Relaxed structures from a DFT study of these cases:
- an O vacancy with added 2 H near the interface of amorphous SiO2 on amorphous InGaZnO4
- an O vacancy near the interface of amorphous SiO2 on amorphous InGaZnO4

They can include metastable forms and reference structures, such as a clean host or a free molecule. Learned potentials proposed many of the starting structures, and made any amorphous part.

A periodic cell (Ga20H2In20O149Si35Zn20, charge +2), relaxed in r2SCAN:
246
Lattice="11 0 0 0 11 0 0 0 26.3236" pbc="T T T"
O 6.92 4.52 0.021
Si 9.318 10.07 0.096
O 4.738 10.258 0.128
O 7.628 9.956 0.175
O 6.736 1.875 0.417
O 9.763 0.539 0.468
O 1.56 7.458 0.539
Zn 8.848 2.147 0.596
O 4.67 3.743 0.573
Zn 0.466 5.766 0.555
Ga 6.288 0.141 0.73
O 2.174 2.48 0.739
O 2.076 10.385 0.83
In 5.44 5.786 0.918
O 9.556 6.01 0.96
O 6.655 7.473 1.166
O 10.012 9.036 1.171
In 8.648 7.558 1.881
Ga 0.938 8.737 1.871
Zn 3.04 3.861 1.952
In 1.908 0.99 2.2
O 9.081 3.203 2.196
O 1.087 4.723 2.187
O 6.079 10.788 2.508
O 4.334 5.404 2.68
Zn 4.635 9.373 2.658
O 2.75 8.45 2.835
Ga 10.725 3.608 2.868
O 10.988 7.48 3.076
O 6.036 2.846 3.184
O 0.75 10.237 3.162
O 3.527 10.925 3.331
O 0.487 2.018 3.361
O 3.175 2.537 3.448
Zn 7.884 2.478 3.479
Zn 3.703 6.984 3.732
O 8.187 8.546 3.672
Ga 5.579 4.517 3.786
O 7.043 5.635 3.927
Zn 0.848 5.911 3.852
Zn 7.429 10.284 3.856
In 5.05 1.207 3.997
Ga 2.276 9.818 4.143
O 8.576 0.825 4.258
O 5.17 8.229 4.266
O 10.395 4.527 4.509
In 10.671 0.602 4.667
In 9.992 8.179 4.771
O 2.437 6.151 4.938
Zn 6.865 7.412 4.87
Ga 2.58 2.213 5.168
O 6.201 10.892 5.287
O 1.768 0.568 5.421
In 8.435 4.941 5.373
O 4.793 4.588 5.453
O 7.321 3.154 5.599
O 2.678 9.013 5.718
O 10.568 9.843 5.779
O 4.282 1.883 5.924
O 8.614 6.966 5.856
Zn 5.051 9.313 5.965
O 0.203 7.021 6.114
O 10.125 1.86 6.337
O 1.896 3.556 6.295
Zn 10.897 3.668 6.325
Ga 3.185 4.986 6.284
In 7.923 1.227 6.362
Ga 1.92 7.511 6.48
Ga 5.666 3.514 6.734
O 6.246 7.949 6.941
O 9.467 4.779 7.297
In 2.04 10.491 7.253
O 3.038 6.4 7.441
Ga 10.016 6.636 7.511
O 8.181 10.531 7.536
O 6.166 1.837 7.63
Zn 10.051 9.829 7.639
O 4.29 10.148 7.568
Ga 4.54 0.971 7.66
O 6.605 4.914 7.682
O 4.031 3.91 7.897
Ga 7.532 8.843 7.905
O 2.78 1.255 8.247
O 1.583 8.645 8.194
Zn 10.379 1.674 8.339
O 9.231 8.133 8.303
Ga 2.417 3.044 8.429
Zn 5.672 6.609 8.354
O 0.332 0.008 8.477
O 8.525 2.233 8.488
Ga 7.988 4.043 8.602
O 0.578 3.252 8.752
O 0.376 6.166 8.779
Ga 6.859 1.455 9.422
In 2.296 6.966 9.387
O 4.367 7.631 9.48
O 6.862 9.073 9.623
O 5.079 0.698 9.705
Ga 10.789 4.682 9.654
Zn 4.869 4.125 9.815
In 4.782 9.605 9.758
O 6.651 3.285 9.945
O 8.954 4.921 9.937
Zn 0.935 9.632 9.947
O 3.16 3.056 10.234
O 6.268 6.083 10.423
O 3.469 5.578 10.568
O 2.841 10.117 10.72
O 10.336 10.327 10.823
O 7.718 0.694 10.894
In 3.143 1.129 10.906
In 8.402 9.556 10.912
O 1.374 8.028 11.077
Ga 7.924 5.876 11.205
O 0.538 4.987 11.322
Ga 4.771 6.739 11.311
O 9.802 2.538 11.401
Zn 2.373 4.275 11.508
O 8.947 7.346 11.661
Ga 10.591 0.902 11.794
In 7.777 2.71 11.804
O 1.284 1.606 11.927
O 4.763 8.515 12.029
O 5.747 2.522 12.368
In 0.157 6.925 12.359
Zn 10.611 3.852 12.616
O 7.624 4.679 12.584
In 2.696 8.966 12.724
O 7.583 9.479 12.848
O 3.617 1.095 12.999
O 4.562 5.722 13.052
O 9.905 0.06 13.358
O 2.437 4.173 13.436
O 2.191 6.881 13.368
Si 5.103 1.519 13.508
Ga 5.74 9.188 13.536
O 10.244 5.518 13.629
Zn 8.516 7.901 13.588
O 5.939 0.131 13.654
Zn 7.911 0.23 13.669
O 10.406 8.417 13.695
O 1.352 10.211 13.737
In 1.904 2.012 13.948
In 5.961 4.26 13.868
Si 3.108 5.625 13.879
O 8.206 2.113 13.986
O 10.846 2.677 14.122
Si 10.822 9.92 14.143
O 6.63 7.726 14.363
O 4.066 9.213 14.502
O 5.072 2.559 14.729
Si 9.451 2.568 14.961
Si 9.769 5.476 15.18
O 8.652 6.671 15.38
O 9.077 4.053 15.496
O 6.374 5.286 15.532
O 3.439 5.635 15.456
Si 6.995 6.731 15.617
O 10.346 10.093 15.695
O 2.145 2.016 15.919
O 0.039 5.699 16.125
Si 4.034 9.682 16.083
O 9.68 1.594 16.22
O 5.362 10.585 16.256
O 2.714 10.51 16.479
O 7.875 10.773 16.473
Si 9.472 0.05 16.668
O 4.409 3.719 17.027
Si 3.593 5.095 16.988
O 6.63 7.421 17.02
Si 2.452 0.999 17.113
O 4.193 8.451 17.099
Si 6.482 0.169 17.25
O 6.286 1.771 17.394
O 2.096 4.913 17.584
Si 0.585 5.484 17.631
Si 4.939 2.515 17.943
O 4.458 6.088 17.935
Si 5.24 7.489 17.873
O 3.763 1.403 17.986
O 1.22 0.972 18.148
O 9.879 10.849 18.203
O 0.577 6.958 18.3
H 8.327 3.477 18.451
O 10.627 4.494 18.467
O 6.411 10.511 18.724
Si 10.935 0.737 19.076
Si 9.548 3.567 19.25
O 5.724 8.046 19.32
O 5.293 3.08 19.421
O 10.206 2.109 19.493
O 2.603 7.959 19.699
Si 1.134 7.269 19.776
Si 5.825 9.574 19.904
O 4.292 9.906 20.323
O 2.985 3.796 20.444
O 0.35 10.953 20.409
O 0.16 8.308 20.546
O 1.244 5.864 20.552
Si 4.581 3.79 20.676
O 9.143 4.201 20.712
O 5.039 5.339 20.854
Si 3.316 8.763 20.92
H 0.62 3.451 20.997
Si 1.67 4.429 21.148
Si 0.604 9.664 21.331
O 6.686 9.752 21.251
O 2.162 9.522 21.755
O 4.074 7.668 21.853
O 4.948 2.998 22.037
Si 4.987 6.361 22.101
Si 8.849 3.947 22.271
O 6.508 6.834 22.352
O 7.552 3.012 22.497
O 1.969 4.712 22.716
O 10.782 9.822 22.691
Si 6.715 10.341 22.779
O 6.057 0.817 22.874
O 8.879 8.007 22.859
Si 6.118 2.418 22.982
O 10.181 3.373 22.991
O 8.574 5.364 23.098
O 8.292 10.572 23.114
Si 7.842 6.837 23.219
O 4.419 5.542 23.41
Si 9.409 9.454 23.404
O 6.043 9.333 23.833
Si 2.959 5.017 23.93
O 5.819 2.882 24.516
Si 10.589 3.387 24.564
O 0.757 2.304 24.826
O 3.001 3.64 24.804
O 2.377 6.279 24.788
O 7.531 6.893 24.825
O 9.7 9.418 24.991
O 2.84 9.043 25.096
O 3.001 0.874 25.16
O 10.916 4.881 25.165
O 9.153 3.125 25.32
Si 2.263 2.326 25.439
In 8.718 5.243 25.582
In 6.181 8.432 25.632
Si 2.767 7.534 25.732
Si 3.146 10.427 25.921
Si 5.973 3.197 26.089
O 4.321 7.264 26.22

A periodic cell (Ga20H2In20O149Si35Zn20, charge +4), relaxed in r2SCAN:
246
Lattice="11 0 0 0 11 0 0 0 26.3236" pbc="T T T"
O 9.452 0.634 0.029
O 6.701 4.516 0.182
O 6.525 1.874 0.35
O 4.396 3.739 0.494
O 1.587 7.443 0.585
Ga 6.139 0.13 0.717
Zn 8.661 2.136 0.713
O 1.954 2.345 0.786
O 2.062 10.3 0.869
In 5.2 5.811 0.968
O 9.453 6.203 1.006
O 6.447 7.492 1.09
O 9.663 9.218 1.207
Zn 0.301 6.162 1.433
In 8.368 7.755 1.854
Ga 1.31 8.752 2.009
Zn 2.931 3.832 2.068
O 9.019 3.262 2.181
In 1.939 0.935 2.333
O 1.058 4.644 2.344
O 6.131 10.735 2.479
O 4.296 5.34 2.742
Zn 4.78 9.328 2.84
O 2.954 8.431 2.891
Ga 10.674 3.508 2.957
O 0.215 7.422 3.028
O 6.023 2.817 3.134
O 0.874 10.167 3.214
O 0.368 1.88 3.318
O 3.606 10.916 3.348
O 3.103 2.493 3.489
Zn 7.885 2.482 3.567
O 8.2 8.525 3.741
Ga 5.623 4.482 3.813
Zn 3.791 6.952 3.887
Zn 7.483 10.289 3.931
O 7.075 5.604 3.953
In 5.111 1.192 4.061
Zn 0.826 5.777 4.241
O 8.616 0.82 4.274
O 5.263 8.156 4.341
Ga 2.378 9.881 4.292
O 10.368 4.432 4.574
In 10.063 8.117 4.701
In 10.682 0.554 4.766
O 2.54 6.083 5.008
Zn 6.929 7.357 4.991
Ga 2.639 2.192 5.266
O 6.202 10.849 5.299
O 1.842 0.52 5.442
O 4.838 4.525 5.47
In 8.413 4.901 5.471
O 7.342 3.084 5.56
O 10.727 9.725 5.732
O 2.832 8.963 5.762
O 8.736 6.925 5.856
O 4.342 1.866 5.959
O 0.309 6.926 6.037
Zn 5.111 9.277 6.049
O 1.929 3.545 6.334
In 7.992 1.214 6.431
O 10.166 1.804 6.39
Ga 3.271 4.949 6.374
Zn 10.925 3.588 6.474
Ga 1.999 7.495 6.545
Ga 5.709 3.468 6.766
O 6.321 7.902 6.971
O 9.511 4.738 7.33
In 2.129 10.452 7.329
O 8.332 10.424 7.382
O 3.154 6.391 7.488
Ga 10.093 6.595 7.479
O 6.7 4.885 7.618
Zn 10.188 9.727 7.61
O 4.341 10.141 7.644
Ga 4.597 0.961 7.74
O 6.225 1.812 7.666
O 4.082 3.877 7.923
Ga 7.63 8.806 7.89
O 1.599 8.572 8.141
O 2.827 1.259 8.245
O 9.314 8.071 8.303
Zn 10.409 1.588 8.429
Zn 5.721 6.603 8.379
O 8.551 2.19 8.535
Ga 2.441 3.027 8.472
O 0.406 10.949 8.462
Ga 8.032 4.02 8.632
O 0.464 6.102 8.723
O 0.595 3.218 8.76
In 2.348 6.962 9.412
Ga 6.89 1.483 9.513
O 4.41 7.657 9.504
O 6.938 9.169 9.571
Ga 10.833 4.67 9.664
O 5.117 0.732 9.756
In 4.853 9.622 9.806
O 6.677 3.336 9.945
Zn 4.884 4.117 9.863
O 9.002 4.918 9.952
Zn 0.981 9.68 9.998
O 3.177 3.062 10.256
O 6.353 6.154 10.389
O 3.559 5.573 10.586
O 2.891 10.151 10.736
O 10.377 10.404 10.839
In 8.471 9.628 10.858
O 7.753 0.759 11.002
In 3.19 1.153 10.973
O 1.432 8.038 11.055
Ga 7.992 5.927 11.192
O 0.604 5.029 11.314
Ga 4.846 6.773 11.292
O 9.833 2.609 11.408
Zn 2.42 4.304 11.526
O 9.045 7.375 11.619
Ga 10.622 0.977 11.792
In 7.81 2.827 11.808
O 1.319 1.678 11.95
O 4.827 8.557 12.002
In 0.183 6.962 12.315
O 5.78 2.616 12.386
Zn 10.67 3.887 12.607
O 7.653 4.781 12.61
In 2.746 8.983 12.676
O 7.612 9.514 12.75
O 3.654 1.192 13.055
O 4.623 5.801 13.072
O 9.972 0.14 13.377
Zn 7.938 0.344 13.374
O 2.222 6.941 13.368
Si 5.161 1.609 13.539
O 2.502 4.243 13.466
Zn 8.56 7.976 13.503
Ga 5.824 9.268 13.467
O 5.981 0.202 13.622
O 10.291 5.551 13.631
O 10.449 8.456 13.67
O 1.425 10.226 13.708
In 1.953 2.114 13.949
In 5.988 4.293 13.894
Si 3.162 5.709 13.857
O 8.259 2.184 13.995
Si 10.889 9.96 14.073
O 10.905 2.754 14.166
O 6.709 7.81 14.346
O 4.133 9.282 14.449
O 5.124 2.587 14.806
Si 9.497 2.615 14.956
Si 9.786 5.508 15.151
O 8.716 6.707 15.419
O 6.392 5.377 15.547
O 3.454 5.764 15.461
O 9.142 4.088 15.576
Si 7.059 6.805 15.576
O 10.459 10.119 15.663
O 2.065 2.119 15.961
Si 4.087 9.767 15.995
O 0.086 5.716 16.119
O 5.387 10.698 16.236
O 9.727 1.643 16.259
O 2.758 10.587 16.431
O 7.933 10.792 16.434
Si 9.518 0.066 16.534
Si 2.551 1.077 17.034
O 4.475 3.851 17.032
Si 3.713 5.242 16.954
O 6.723 7.529 16.986
O 4.238 8.549 17.037
Si 6.553 0.281 17.148
O 6.414 1.895 17.303
Si 0.71 5.526 17.544
O 2.22 5.062 17.645
Si 5.033 2.59 17.815
Si 5.328 7.629 17.786
O 3.861 1.484 17.892
O 4.542 6.229 17.934
O 9.954 10.786 18.106
O 1.379 1.002 18.237
O 10.814 4.299 18.382
O 0.413 6.831 18.439
O 6.516 10.718 18.674
Si 0.114 0.445 18.937
O 5.774 8.249 19.227
O 5.351 3.058 19.357
O 10.08 1.981 19.531
Si 9.992 3.615 19.466
O 2.491 8.159 19.51
Si 1.118 7.356 19.772
Si 5.799 9.789 19.766
O 4.215 10.166 20.004
H 9.489 1.579 20.199
O 0.236 10.945 20.434
Si 4.741 3.87 20.573
O 3.082 3.99 20.571
O 5.291 5.417 20.57
O 0.108 8.326 20.568
Si 3.309 9.005 20.647
O 9.179 4.142 20.684
O 1.422 6.045 20.708
O 6.539 9.968 21.181
O 4.288 7.974 21.416
Si 0.57 9.65 21.386
Si 2.471 5.144 21.498
O 2.166 9.609 21.64
Si 4.928 6.533 21.701
O 5.061 3.144 21.976
Si 8.766 3.968 22.322
O 3.615 5.801 22.417
O 7.573 2.947 22.49
O 6.269 6.705 22.55
H 0.585 4.104 22.573
O 1.471 4.543 22.739
O 10.728 9.769 22.722
Si 6.642 10.401 22.747
O 8.692 8.026 22.759
O 10.154 3.339 22.942
O 8.54 5.425 22.927
O 5.986 0.878 22.987
Si 6.071 2.474 23.027
O 8.252 10.615 22.993
Si 7.717 6.838 23.227
Si 9.285 9.434 23.37
O 6.028 9.287 23.71
Si 1.721 4.798 24.447
O 5.751 3.076 24.489
Si 10.42 3.187 24.598
O 2.167 6.295 24.663
O 2.579 3.508 24.832
O 7.492 6.847 24.83
O 0.476 2.017 24.853
O 9.513 9.313 24.945
O 0.19 4.615 24.954
O 2.7 8.992 25.031
O 2.814 0.77 25.127
O 9.018 3.332 25.35
Si 1.989 2.114 25.529
In 6.003 8.457 25.563
Si 2.654 7.496 25.675
In 8.463 5.294 25.88
Si 3.047 10.342 25.904
O 4.219 7.145 25.986
Si 5.758 3.217 26.122
O 7.392 9.972 26.31
Si 9.077 10.099 26.315
O 4.651 10.219 26.309

A periodic cell (Ga20H2In20O149Si35Zn20, charge +4), relaxed in r2SCAN:
246
Lattice="11 0 0 0 11 0 0 0 26.3236" pbc="T T T"
Si 9.066 10.08 0.001
O 9.44 0.615 0.058
O 6.645 4.503 0.088
O 6.483 1.863 0.295
O 4.35 3.723 0.47
O 1.581 7.4 0.557
Ga 6.116 0.117 0.694
Zn 8.638 2.132 0.688
O 1.912 2.317 0.743
O 2.036 10.269 0.846
In 5.174 5.79 0.948
O 9.427 6.173 1.006
O 6.429 7.464 1.063
O 9.639 9.19 1.216
Zn 0.278 6.144 1.425
In 8.34 7.728 1.852
Ga 1.304 8.726 1.993
Zn 2.907 3.815 2.052
O 8.988 3.258 2.161
In 1.91 0.916 2.305
O 1.039 4.621 2.324
O 6.112 10.73 2.459
O 4.28 5.324 2.729
Zn 4.766 9.319 2.834
Ga 10.649 3.493 2.936
O 2.946 8.411 2.872
O 0.211 7.401 3.017
O 6 2.808 3.123
O 0.858 10.143 3.2
O 0.331 1.856 3.282
O 3.584 10.902 3.328
O 3.068 2.474 3.468
Zn 7.862 2.473 3.553
O 8.181 8.516 3.732
Ga 5.606 4.474 3.809
O 7.058 5.596 3.939
Zn 3.778 6.938 3.881
Zn 7.465 10.283 3.916
In 5.087 1.18 4.047
Zn 0.816 5.756 4.239
O 8.593 0.816 4.27
O 5.248 8.145 4.338
Ga 2.36 9.871 4.281
O 10.355 4.415 4.557
In 10.052 8.106 4.686
In 10.663 0.545 4.752
O 2.527 6.071 5.005
Zn 6.917 7.351 4.992
Ga 2.612 2.181 5.253
O 6.181 10.837 5.283
O 1.816 0.506 5.427
O 4.822 4.518 5.468
In 8.408 4.892 5.452
O 7.325 3.085 5.553
O 10.688 9.721 5.726
O 8.722 6.914 5.837
O 2.805 8.953 5.753
O 4.315 1.852 5.939
O 0.296 6.919 6.032
Zn 5.099 9.268 6.046
O 1.906 3.538 6.315
In 7.981 1.212 6.424
O 10.158 1.787 6.386
Ga 3.25 4.934 6.374
Zn 10.908 3.575 6.48
Ga 1.986 7.484 6.548
Ga 5.696 3.47 6.765
O 6.308 7.896 6.979
O 9.496 4.736 7.32
In 2.095 10.44 7.324
O 8.298 10.431 7.41
O 3.136 6.376 7.491
Ga 10.084 6.586 7.474
O 6.196 1.804 7.644
O 6.677 4.883 7.631
Zn 10.156 9.725 7.605
O 4.319 10.13 7.636
Ga 4.564 0.953 7.721
O 4.058 3.861 7.925
Ga 7.613 8.8 7.908
O 1.593 8.561 8.146
O 2.794 1.249 8.216
O 9.3 8.061 8.287
Zn 10.387 1.578 8.438
Zn 5.716 6.593 8.393
O 8.532 2.2 8.507
Ga 2.424 3.01 8.487
O 0.376 10.93 8.479
Ga 8.017 4.022 8.638
O 0.455 6.096 8.726
O 0.579 3.21 8.762
In 2.341 6.952 9.421
Ga 6.856 1.489 9.473
O 4.404 7.64 9.518
O 6.923 9.138 9.596
O 5.08 0.73 9.737
Ga 10.828 4.667 9.671
In 4.837 9.615 9.794
Zn 4.868 4.106 9.872
O 6.66 3.326 9.95
O 8.998 4.902 9.957
Zn 0.961 9.668 10.018
O 3.159 3.043 10.268
O 6.352 6.135 10.419
O 3.555 5.559 10.615
O 2.89 10.137 10.755
O 7.713 0.749 10.93
In 8.431 9.692 10.883
O 10.371 10.39 10.893
In 3.199 1.139 11.013
O 1.425 8.023 11.067
Ga 7.994 5.892 11.219
O 0.588 5.009 11.33
Ga 4.847 6.76 11.311
O 9.824 2.56 11.448
Zn 2.404 4.285 11.546
O 9.045 7.338 11.658
In 7.796 2.745 11.826
Ga 10.637 0.948 11.863
O 1.332 1.654 11.993
O 4.842 8.538 12.022
In 0.175 6.95 12.336
O 5.773 2.589 12.414
Zn 10.631 3.878 12.623
O 7.67 4.718 12.617
In 2.755 8.963 12.689
O 7.632 9.532 12.797
O 3.664 1.166 13.097
O 4.623 5.791 13.128
O 2.221 6.924 13.378
O 9.991 0.11 13.456
O 2.509 4.223 13.488
Zn 8.578 7.97 13.515
Ga 5.844 9.243 13.49
Zn 7.972 0.288 13.628
Si 5.169 1.589 13.578
O 5.999 0.189 13.681
O 10.297 5.538 13.669
O 10.46 8.428 13.727
O 1.442 10.19 13.74
In 6.01 4.278 13.907
Si 3.149 5.692 13.883
In 1.96 2.098 13.995
O 8.274 2.169 14.054
Si 10.915 9.925 14.146
O 10.917 2.745 14.175
O 6.769 7.798 14.392
O 4.162 9.251 14.462
O 5.141 2.577 14.839
Si 9.53 2.598 15
Si 9.837 5.488 15.203
O 3.358 5.756 15.514
O 8.755 6.665 15.518
O 9.191 4.069 15.633
O 6.39 5.37 15.567
Si 7.099 6.78 15.622
O 10.516 10.09 15.738
O 2.067 2.088 16.005
Si 4.114 9.737 16.008
O 0.185 5.675 16.125
O 9.784 1.62 16.281
O 5.441 10.626 16.271
O 2.8 10.568 16.434
O 7.995 10.779 16.429
Si 9.589 0.051 16.623
O 4.46 3.835 17.02
Si 3.708 5.228 16.976
O 6.73 7.493 17.035
O 4.237 8.497 17.031
Si 2.53 1.03 17.084
Si 6.612 0.236 17.158
O 6.438 1.855 17.282
Si 0.729 5.58 17.595
Si 5.052 2.551 17.747
O 2.242 4.999 17.813
Si 5.327 7.61 17.811
O 3.876 1.471 17.902
O 4.534 6.201 17.974
O 9.978 10.831 18.191
O 1.413 0.914 18.283
O 0.587 7.014 18.315
O 10.739 4.596 18.519
O 6.578 10.688 18.686
Si 0.048 0.659 19.041
O 5.387 3.1 19.286
O 5.744 8.243 19.256
O 10.293 2.107 19.402
Si 9.991 3.611 19.44
H 2.76 4.374 19.387
O 2.575 8.291 19.511
Si 1.169 7.541 19.697
Si 5.861 9.784 19.795
O 4.308 10.235 20.101
O 3.085 4.194 20.334
O 0.28 0.088 20.518
Si 4.88 3.931 20.508
O 0.143 8.464 20.503
O 9.104 4.147 20.626
O 5.375 5.47 20.555
O 1.448 6.195 20.65
Si 3.345 9.101 20.701
O 6.633 9.898 21.198
Si 0.583 9.769 21.385
Si 2.43 5.291 21.474
O 4.265 7.992 21.462
Si 4.973 6.585 21.695
O 2.184 9.672 21.679
O 4.941 3.164 21.908
Si 8.731 3.974 22.236
O 3.664 5.756 22.354
O 7.46 3.051 22.456
H 0.585 4.103 22.476
O 1.481 4.534 22.64
O 6.289 6.736 22.564
O 10.743 9.776 22.735
Si 6.658 10.41 22.744
O 8.704 8.054 22.757
O 5.966 0.895 22.864
O 10.106 3.326 22.884
O 8.56 5.436 22.881
Si 5.999 2.487 22.968
O 8.245 10.637 23.07
Si 7.762 6.841 23.216
Si 9.303 9.457 23.384
O 5.982 9.336 23.714
O 5.626 3.038 24.435
Si 1.702 4.77 24.406
Si 10.379 3.171 24.527
O 2.168 6.264 24.604
O 0.433 2.001 24.801
O 2.543 3.467 24.769
O 7.521 6.85 24.817
O 0.165 4.603 24.865
O 2.682 8.962 25.007
O 9.532 9.305 24.959
O 2.77 0.735 25.094
O 9.001 3.319 25.323
Si 1.94 2.077 25.488
In 6 8.444 25.54
Si 2.642 7.464 25.645
In 8.44 5.272 25.871
O 4.209 7.113 25.944
Si 3.023 10.313 25.881
Si 5.696 3.196 26.07
O 7.379 9.956 26.301
O 4.625 10.202 26.293

A periodic cell (Ga20H2In20O149Si35Zn20, charge +4), relaxed in r2SCAN:
246
Lattice="11 0 0 0 11 0 0 0 26.3236" pbc="T T T"
Si 9.022 10.022 0.033
O 9.405 0.551 0.126
O 6.594 4.469 0.052
O 6.452 1.827 0.288
O 4.311 3.673 0.473
O 1.563 7.392 0.568
Ga 6.081 0.078 0.673
Zn 8.611 2.093 0.681
O 1.866 2.301 0.753
In 5.098 5.747 0.894
O 2.015 10.245 0.852
O 6.377 7.407 1.033
O 9.392 6.116 1.099
O 9.553 9.116 1.249
Zn 0.265 6.152 1.424
In 8.254 7.661 1.895
Zn 2.865 3.786 2.027
Ga 1.313 8.712 1.996
O 8.974 3.248 2.137
In 1.886 0.901 2.298
O 1.022 4.62 2.326
O 6.093 10.712 2.445
O 4.263 5.317 2.714
Zn 4.75 9.314 2.846
Ga 10.634 3.489 2.922
O 2.944 8.407 2.885
O 0.223 7.395 3.033
O 5.994 2.813 3.119
O 0.845 10.133 3.203
O 0.322 1.859 3.292
O 3.567 10.901 3.329
O 3.058 2.469 3.465
Zn 7.853 2.472 3.541
Ga 5.599 4.486 3.788
O 8.153 8.511 3.755
O 7.055 5.611 3.923
Zn 3.776 6.923 3.871
Zn 7.452 10.287 3.902
In 5.067 1.188 4.034
Zn 0.815 5.753 4.226
O 8.58 0.819 4.265
O 5.235 8.139 4.349
Ga 2.346 9.87 4.285
O 10.344 4.411 4.55
In 10.045 8.105 4.675
In 10.65 0.545 4.75
O 2.521 6.072 5.008
Zn 6.906 7.355 5.014
Ga 2.596 2.182 5.246
O 6.169 10.848 5.273
O 1.802 0.507 5.433
In 8.407 4.898 5.438
O 7.321 3.096 5.549
O 4.822 4.529 5.457
O 10.665 9.722 5.723
O 8.72 6.913 5.843
O 2.796 8.96 5.762
O 4.301 1.858 5.933
O 0.29 6.925 6.033
Zn 5.089 9.277 6.041
O 1.899 3.538 6.32
In 7.968 1.217 6.415
O 10.146 1.791 6.384
Ga 3.248 4.937 6.369
Zn 10.897 3.579 6.467
Ga 1.98 7.485 6.546
Ga 5.698 3.484 6.753
O 6.305 7.911 6.986
O 9.49 4.741 7.319
In 2.091 10.446 7.327
O 8.29 10.449 7.424
O 3.132 6.379 7.492
Ga 10.078 6.593 7.471
O 6.19 1.819 7.638
O 6.67 4.896 7.631
Zn 10.15 9.732 7.601
O 4.319 10.143 7.634
Ga 4.558 0.968 7.707
O 4.055 3.865 7.915
Ga 7.61 8.813 7.913
O 2.79 1.253 8.225
O 1.593 8.569 8.152
O 9.295 8.069 8.289
Zn 10.379 1.586 8.431
Zn 5.719 6.603 8.393
O 8.525 2.213 8.508
Ga 2.415 3.017 8.474
O 0.367 10.936 8.481
Ga 8.019 4.039 8.63
O 0.451 6.107 8.729
O 0.572 3.215 8.767
In 2.343 6.96 9.419
Ga 6.852 1.51 9.467
O 4.406 7.655 9.516
O 6.924 9.157 9.602
O 5.081 0.746 9.737
Ga 10.831 4.676 9.673
In 4.837 9.632 9.787
O 6.655 3.347 9.948
Zn 4.861 4.115 9.854
O 9 4.902 9.963
Zn 0.962 9.675 10.014
O 3.153 3.058 10.259
O 6.372 6.168 10.417
O 3.568 5.572 10.612
O 2.891 10.153 10.755
O 7.715 0.778 10.928
In 8.434 9.732 10.871
O 10.382 10.402 10.911
In 3.203 1.155 11.004
O 1.436 8.035 11.072
Ga 8.008 5.912 11.217
O 0.594 5.021 11.333
Ga 4.86 6.78 11.303
O 9.836 2.568 11.469
Zn 2.412 4.302 11.542
O 9.066 7.351 11.662
In 7.809 2.773 11.812
Ga 10.654 0.959 11.879
O 1.345 1.673 12.006
O 4.851 8.56 12.02
In 0.186 6.966 12.34
O 5.797 2.606 12.422
Zn 10.653 3.885 12.633
O 7.684 4.738 12.618
In 2.767 8.982 12.685
O 7.645 9.567 12.791
O 3.682 1.18 13.088
O 4.643 5.811 13.117
O 2.239 6.943 13.387
O 10.007 0.129 13.476
O 2.527 4.244 13.486
Zn 8.593 8.005 13.499
Ga 5.858 9.27 13.48
Zn 7.989 0.322 13.63
Si 5.182 1.609 13.581
O 6.019 0.215 13.704
O 10.317 5.548 13.674
O 10.473 8.446 13.748
O 1.458 10.204 13.75
In 6.021 4.296 13.901
Si 3.173 5.711 13.878
In 1.989 2.121 13.999
O 8.296 2.198 14.085
O 10.941 2.762 14.199
Si 10.933 9.944 14.162
O 6.785 7.812 14.369
O 4.181 9.287 14.458
O 5.131 2.604 14.837
Si 9.554 2.623 15.025
Si 9.856 5.516 15.205
O 3.41 5.767 15.506
O 8.77 6.687 15.515
O 6.411 5.387 15.562
Si 7.115 6.801 15.602
O 9.233 4.097 15.669
O 10.549 10.126 15.76
O 2.091 2.113 16.013
Si 4.134 9.757 16.008
O 0.203 5.736 16.125
O 9.806 1.658 16.326
O 5.47 10.625 16.3
O 2.822 10.591 16.443
O 8.027 10.799 16.459
Si 9.619 0.081 16.647
Si 3.758 5.252 16.973
O 6.752 7.522 17.011
O 4.241 8.497 17.009
Si 2.559 1.056 17.088
O 4.494 3.852 17.05
Si 6.639 0.258 17.175
O 6.462 1.877 17.275
Si 0.787 5.646 17.575
Si 5.081 2.564 17.772
O 2.279 5.049 17.786
Si 5.351 7.641 17.792
O 3.902 1.484 17.91
O 4.582 6.222 17.977
O 10.009 10.854 18.22
O 1.432 0.963 18.291
O 0.596 7.037 18.351
O 10.787 4.609 18.502
O 6.607 10.743 18.716
Si 0.113 0.615 19.083
O 5.79 8.286 19.219
O 5.424 3.08 19.314
Si 10.108 3.56 19.376
H 2.814 4.443 19.422
O 2.578 8.393 19.478
O 10.334 2.068 19.55
Si 1.234 7.548 19.726
Si 5.896 9.808 19.805
O 4.349 10.258 20.139
O 3.127 4.21 20.345
H 8.766 5.096 20.334
O 0.371 0.024 20.535
Si 4.857 3.893 20.531
O 9.048 4.176 20.511
O 5.475 5.394 20.599
O 1.602 6.221 20.618
O 0.184 8.415 20.574
Si 3.387 9.104 20.706
O 6.686 9.875 21.199
O 4.324 7.958 21.375
Si 0.64 9.721 21.446
Si 2.454 5.275 21.564
Si 5.024 6.558 21.686
O 2.242 9.62 21.738
O 4.805 3.065 21.904
O 7.283 3.064 22.364
Si 8.623 3.869 22.367
O 3.75 5.765 22.369
O 6.343 6.768 22.545
O 1.509 4.548 22.608
O 8.561 5.413 22.725
O 8.763 8.019 22.783
O 10.77 9.777 22.774
Si 6.673 10.363 22.754
O 5.947 0.833 22.871
O 9.903 3.08 22.872
Si 5.868 2.42 22.961
O 8.254 10.598 23.103
Si 7.799 6.817 23.224
Si 9.332 9.434 23.42
O 5.987 9.277 23.701
Si 1.597 4.74 24.245
O 5.554 2.974 24.432
Si 10.326 3.104 24.485
O 2.053 6.235 24.608
O 0.049 4.562 24.748
O 0.37 1.946 24.828
O 2.44 3.474 24.787
O 7.577 6.744 24.814
O 2.627 8.941 24.999
O 9.541 9.274 24.994
O 2.728 0.729 25.109
O 8.944 3.262 25.309
Si 1.886 2.081 25.487
In 5.947 8.403 25.531
Si 2.576 7.423 25.606
O 4.158 7.078 25.889
Si 2.979 10.293 25.868
In 8.446 5.193 25.959
Si 5.654 3.151 26.066
O 7.335 9.912 26.275
O 4.59 10.17 26.266
